DFT results

We ran r2SCAN (VASP) on Bi_Si at the (111) intrinsic stacking fault in silicon carbide in No. 216 (defect charge of +1) and found that its QTAIM charge of Bi in the site adjacent to the fault plane is 1.4 e, its d_min(Bi–C) at the site closest to the fault plane is 2.139 Å, its off-center displacement of Bi at the site closest to the fault plane is 0.02 Å, its QTAIM charge of Bi at a site remote from the fault is 1.3 e, its smallest bismuth–carbon separation well away from the fault is 2.138 Å and its off-center displacement of Bi far from the fault is 0.00 Å.
When a Zn atom (bonded to 4 O; 3.83 Å from the defect) at interstitial H (charge +1; as a hydroxyl; nearest metals In at 2.7 Å, In at 2.8 Å, In at 2.9 Å, In at 3.0 Å and In at 3.1 Å) in a-In–Ga–Zn–O with cation ratio In:Ga:Zn = 4:1:1 is calculated with LAK on r2SCAN geometries (remark: such values missed their lab check; a learned potential made the glass; includes a lasting rearrangement of the glass), the ⁶⁷Zn NQCC (C_Q) is 17.2 MHz.
When B at the Σ5 (310)[001] symmetric tilt grain boundary in bcc Mo (interstitial impurity, 3.19 impurity atoms per nm²) is calculated with r2SCAN meta-GGA (remark: the solute changed the boundary's structure), the closest B-Mo approach is 2.29 Å, the QTAIM (Bader) atomic charge of the B solute is -1.14 e and the increase in normal expansion over the pure, solute-free grain boundary is 0.13 Å.
When *RhCl₃ + *Zn → *RhCl₂ + *ZnCl on Rh(111) is calculated with harmonic transition-state theory on rev-vdW-DF2 (remark: this method missed its lab check on barriers), the log10(kf/s⁻¹) at 200 °C, per site at unit coverages is 11.6, the log10(kf/s⁻¹) at 300 °C, per site at unit coverages is 11.8, the log10(kf/s⁻¹) at 400 °C, per site at unit coverages is 11.9 and the log₁₀(k_−1/s⁻¹), reverse step, per site with θ = 1 for each reacting adsorbate, T = 300 °C is 10.8.
When grain boundary diffusion of Ni along the Σ5 (210)[001] symmetric tilt grain boundary in fcc Cu is calculated with r2SCAN meta-GGA (remark: this method missed its lab check; may depend on the cell's width), the activation energy Q for diffusion parallel to [001], incl. any defect formation is 0.95 eV, the minimum activation energy over directions, referenced to bulk diffusion is -1.33 eV and the Ea,gb(min) − Ea,bulk + ΔE_seg is -1.33 eV.
When the (301)[010] symmetric tilt grain boundary in C11b WSi₂ is calculated with PBEsol + Landauer transport (remark: the same calculation in r2SCAN missed its lab check on pure metals' clean boundaries; sensitive to the cell, as the crystal has few channels), the area-normalized resistance is 11.8 fΩ m², the electron reflection coefficient R (mean) is 62.4 % and the G/A (Landauer) is 0.05302 ×10¹⁵ S/m².
When the reaction C2H3O2* + H* → CH4 + CO2* at a full inhibitor layer of acetic acid (bound by AcOH + NH2* → C2H3O2* + NH3; 4.3 per nm²) on a-Si₃N₄ with 4.3 NH₂/nm² and 4.3 NH/nm² (1.16 nm² of surface per supercell) is calculated with transition-state theory on r2SCAN+rVV10 (remark: this method missed its lab check on layers' densities and losses; its edge-sharing tetrahedra may be unusually reactive; one patch of a glass that a learned potential made; the loss may only thin the layer; the slab has a lower form; with estimated vibrations), the log10 of the net rate per site in s⁻¹ at 150 °C, for this reaction in the absence of competing ones is -30.5, the log10 of the net rate per site in s⁻¹ at 250 °C, for this reaction in the absence of competing ones is -22.2, the log10 of the net rate per site in s⁻¹ at 350 °C, for this reaction in the absence of competing ones is -16.5 and the log10 of the net rate per site in s⁻¹ at 450 °C, for this reaction in the absence of competing ones is -12.4.
When the gas-phase reaction Sc(Me-amd)3 → Sc(Me-amd)2 + Me-amd (Me-amd: N,N'-dimethylacetamidinate) is calculated with rev-vdW-DF2//PBE0-D3(BJ) (remark: not checked against measurements), the enthalpy change for the reaction at 298 K is 426.5 kJ mol⁻¹.